DFT results

Mo(C6H6)2 adsorbed on Mo(321) already carrying 1.2 C6H6 adsorbates per square nanometre, in-plane cell area 1.67 nm² | rev-vdW-DF2 (remark: an adsorbate's ring lies on the surface, and has nearly left its metal) | shortest Mo(adsorbate)–Mo(surface) bond length 2.62 Å | nearest-neighbour C_ads–Mo_surf distance 2.18 Å | length of the longest C-C bond within the adsorbed species 1.50 Å | longest intra-adsorbate Mo-C bond length 2.67 Å
MoBr4 adsorbed on Si-terminated tetragonal MoSi2(112) precovered with 19.4 Mo per nm², 1.24 nm² cell | rev-vdW-DF2 (remark: a bond is so stretched that an adsorbate may be little more than its pieces; an adsorbed state may be short-lived; it may split as it lands) | shortest Mo(adsorbate)–Mo(surface) bond length 2.34 Å | nearest-neighbour Br_ads–Mo_surf distance 2.51 Å | longest intra-adsorbate Mo-Br bond length 2.92 Å